Simulation summary

compound	symmetry	case	functional	remark	result
gaseous NCl3	-	name: nitrogen trichloride	binary-encounter-Bethe (BEB) theory on Hartree-Fock orbitals with an ωB97M-V threshold	this method missed its lab check	peak total electron-impact ionization cross section 10.6 Å²
Si-C bond scission of SiF3-C2H5 by water in aqueous solution (cluster model of an as-made or plasma-exposed low-k film)	-	associative mechanism, in pure water, 3 extra water molecules treated explicitly	DLPNO-CCSD(T)/CBS//B3LYP-D4 plus ωB97M-V/SMD solvation	this method missed its lab check	Gibbs energy of the reactant complex relative to the separated reactants (25 °C) 26.1 kJ/mol; Gibbs energy of the intermediate relative to the separated reactants (adduct, 25 °C) 38.9 kJ/mol; Gibbs energy of the second transition state relative to the separated reactants (Si-C breaks and 2 H transfers, 25 °C) 161.7 kJ/mol; Gibbs energy of the product complex relative to the separated reactants (25 °C) -68.3 kJ/mol
InAlP2 (P-4m2) with Zn on 12.5% of the In sites (1.4×10²¹ cm⁻³)	-	ordered alloy, periodic array of neutral dopants, at the undoped r2SCAN lattice, no spin-orbit coupling	LAK on r2SCAN geometries	not checked against measurements	number of free holes per dopant 1
α-quartz SiO2(10-10) with 7.6 vicinal silanols per nm²	-	etch step (*O)3SiF + HF(g) + HF(g) → (*O)2SiF2 + *OH + HF(g) (HF breaking the Si-O back bond, with a second HF as the proton's relay), 1.31 nm² cell	HSE06-D3(BJ)//r2SCAN+rVV10	the reference surface relaxed to a lower form	lowest unoccupied level of the slab (after the step, with any gaseous product gone, relative to vacuum) -1.96 eV
Nb	#229	pure shear stress on the (110) plane in the [1-10] direction	DFT-r2SCAN	past the first instability in r2SCAN	volume change (at 7% shear strain) 0.2 %; volume change (at 10.5% shear strain) 0.4 %; volume change (at 14% shear strain) 0.7 %; volume change (at 17.5% shear strain) 1.1 %; volume change (at 19.2% shear strain) 1.3 %; volume change (at 21% shear strain) 1.5 %
Si	-	Zn-S pair (Zn_Si–S_Si), N↑ − N↓ equivalent to 1 μB at q = +1 and 0 μB at q = 0	HISS	-	mass-weighted displacement ΔQ between the charge states (+1/0) 1.43 amu^½ Å; largest displacement of an atom between the charge states (+1/0) 0.09 Å
Co at the coincidence interface of Rh(111) with two sheets of graphene	-	one solute atom per 0.81 nm², matched at 13:16 surface cells, rotated by 13.9°, graphene strained by -1.6% and -1.6%	r2SCAN+rVV10	not checked against measurements; an idealized interface, with no sites tried inside the graphene	segregation energy from a substitutional site in bulk Rh (negative if bound) (most stable site) -0.29 eV
amorphous Si36O75H6 cell representing SiO2 with one OH per six silicon atoms	-	reaction Si-OH + HBr → Si-Br + H2O of one molecule with one Si-OH bond, lowest identified by screening such bonds	PBE0-D3(BJ) on r2SCAN+rVV10 geometries	the same calculation in r2SCAN+rVV10 missed its lab check on reaction energies; the glass is a bond-switching model	reaction energy (from the free gas and the empty glass, with the by-product removed to the gas, negative if favourable) 0.06 eV
the reaction SiH3CH3* → SiH2CH3* + H* on Si-terminated MnP-type RhSi(011) (axes b < a < c) precovered with 8.8 CH3 per nm²	-	1.58 nm² cell	rev-vdW-DF2	this method missed its lab check on clean surfaces' barriers; the layer rearranges into a lower form than its reference; the layer has a lower arrangement that the search missed; the barrier may be too high, as the path starts above the reactants' lowest state; counts from the reactant's rearranged layer; the top may be too high, as its layer is in a higher form than the reactant's; the search may have missed a lower arrangement of the layer	activation barrier from the adsorbed reactant 1.22 eV
dangling-bond Si atom (neighbours: two N, one O) exchanged for As, near the interface of Si2N2O on Si(001)	-	z = 3.4 Å into amorphous Si2N2O, with z = 0 at interface 2	DFT-HSE06	one site in one model	net spin moment (charge state 0) 0.00 μB; length of the As atom's shortest bond, to O (charge state 0) 1.827 Å; intrinsic atomic orbital (IAO) charge of the As atom (charge state 0) 1.13 e
adsorbate-free Ru(0001)	-	band of the N-C stretch of CH3 bonded to N (mixed with the N-C stretch of CH2 bonded to N and Ru; one mode per cell) at the reacting site after the step NMe2* → MeN=CH2* + H* (earlier: NMe2 is adsorbed alone), supercell cross-section 1.0 nm²	r2SCAN+rVV10	such values missed their lab check in r2SCAN+rVV10; the product may have lower forms	harmonic wavenumber 1109 cm-1
bixbyite In2O3	Ia-3	Al on In's site next to Zn on In's site, charge 0, spin 1/2, on the In site with 6 O at a mean 2.18 Å and the In site with 6 O at a mean 2.19 Å, about C1 symmetry, nucleus: O with 1 Al at 1.91 Å and 2 In at 2.21 to 2.23 Å, 2.61 Å from the atom with the most spin	PBEsol on HSE06 geometries	a lower, rearranged state exists	isotropic ¹⁷O hyperfine coupling a -11.1 MHz; axial ¹⁷O hyperfine coupling b (A∥ = a + 2b) -23.3 MHz; quadrupole coupling eQVzz/h of ¹⁷O -3.00 MHz; net spin on the atom (in its Voronoi cell) 0.152 electrons
ALD surface step CH3OH* + I* → CH3O* + HI* on Mo(110) with 5.3 nm⁻² of preadsorbed I	-	cell cross-section 1.12 nm^2	rev-vdW-DF2	this method missed its lab check on clean surfaces' barriers; the layer rearranges into a higher form than its reference, and a lower one may exist	activation barrier from the separately adsorbed reactants 1.37 eV; reverse activation barrier from the separately adsorbed products 0.72 eV; energy of the transition state less that on the clean surface, both relative to the gas 1.14 eV
a-InGaZnO4 at a low density of 4.75 g/cm³	-	Ga atom (bonded to 4 O; 3.42 Å from the defect) at an O vacancy (charge +2; the missing O was bonded to 1 In and 3 Zn; nearest metals Zn at 2.0 Å, Zn at 2.5 Å, In at 2.5 Å, Zn at 2.9 Å and Zn at 3.2 Å)	HSE06 on r2SCAN geometries	such values missed their lab check; a learned potential made the glass; the sign means little, as η is near 1	quadrupole coupling C_Q of ⁷¹Ga -19.6 MHz
adsorbate-free Rh(111)	-	Cl atom (bonded to Si) of intact adsorbed SiMeCl3, surface coverage 1.01 nm⁻²	r2SCAN+rVV10	at best metastable, as a reacted form is lower	bond length Cl-Si 2.03 Å; height above the adsorbate-free surface's top heavy atom 5.5 Å
bare MgO(100)	-	ordered monolayer of the thiol C8H18S (R-SH → RS* + H*, R = octyl, H* on a surface anion), 3.25 molecules per nm², 2 per cell	rev-vdW-DF2	this kind of calculation missed its lab check; such tilts were far too large; protons moved, so the layer isn't quite the equation's product	mean tilt of the tails from the surface normal 55 degrees
ScAl	#221	K-on-Sc substitution	optB86b-vdW on r2SCAN geometries	not checked against measurements; may not be converged with the cell's size	solution energy (against bulk K and bulk Sc) 2.82 eV
2H-MoS2	P63/mmc	interstitial H	DFT-HSE06	a charge may not be stable; not checked against measurements	transition level below conduction band (+1/0) 0.40 eV; transition level below conduction band (0/-1) 0.17 eV
baddeleyite (ZrO2)	-	H-on-O substitution, threefold-coordinated O site, -1 charge state, free-carrier scattering neglected, defect concentration 1×10²⁰ cm⁻³, T = 300 K, RTA	r2SCAN + T-matrix and Boltzmann transport	this method missed its lab check on dopants that give free carriers; the defect's scattering is probably a little low; the change in the bonds probably reaches beyond the atoms calculated; the host's anharmonic force constants fit less well than usual; sensitive to a small gap between the defect's levels	phonon frequency (below which 50% of the heat is carried) 2.7 THz; phonon mean free path (below which 50% of the heat is carried) 24 nm
gaseous MnCl(CO)2	-	name: dicarbonylchloromanganese	G0W0@ωB97X-D3(BJ)//ωB97X-D3(BJ)	not checked against measurements	binding energy of occupied level 1 (counted from the highest, with levels of like energy grouped) 7.1 eV; binding energy of occupied level 2 (counted from the highest, with levels of like energy grouped) 9.1 eV; binding energy of occupied level 3 (counted from the highest, with levels of like energy grouped) 9.7 eV; binding energy of occupied level 4 (counted from the highest, with levels of like energy grouped) 10.2 eV; binding energy of occupied level 5 (counted from the highest, with levels of like energy grouped) 10.7 eV; binding energy of occupied level 6 (counted from the highest, with levels of like energy grouped) 11.3 eV
N_O substitutional defect near the Al2O3/GaN(0001) interface	-	4.7 Å into the amorphous Al2O3 from interface 1, the Ga face, (0001), of GaN against Al2O3, at a site bonded to 3 Al, Fermi level at the VBM of GaN, against N2 molecules and O2 molecules	DFT-r2SCAN	one site in one model; not checked against measurements	formation energy (charge +1) 5.79 eV; formation energy (charge 0) 5.26 eV; formation energy (charge -1) 5.83 eV
defective BaZrO3 in the perovskite structure with 1 O vacancy and 2 Zr-site Y per 8 f.u.	-	lowest-energy configuration found, zero stress, space group Pmm2	r2SCAN+rVV10	not checked against measurements	largest displacement of O from its ideal site 0.45 Å
dissociation of adsorbed CH3C into adsorbed CH2C and H on the Al/Ru-terminated RuAl(110) surface	-	-	optB88-vdW//rev-vdW-DF2	not checked against measurements	reaction energy (each species adsorbed separately) 0.17 eV
otherwise bare Si0.5Ge0.5(001)-2×1 surface, biaxially strained by −2.0% to match the in-plane lattice of Si	-	reaction BCl* → B* + Cl* (decomposition of an adsorbed fragment; the group's Cl moves to a surface Si atom that is two bonds from its site) bridging the two atoms of one dimer (Si and Si), periodic surface cell, 2.36 nm²	r2SCAN+rVV10	this method missed its lab check on barriers; may be too high, as neighbouring dimers tilt alike at a saddle; one random arrangement of the alloy	activation barrier 1.07 eV; reverse barrier 0.62 eV